rSCAN predicts that PZT 50/50 (space group P4/mmm, #123) (initial space group Cmmm) has a calculated band gap of 2.66 eV.